Calculated properties

[r2SCAN] added Ru atom in a-GeSe, net charge +4, mean of per-cell minimum-energy sites (remark: this method missed its lab check; a learned potential made the glass; charge or spin leaves the guest in some cells): shortest interatomic distance from Ru = 2.37 Å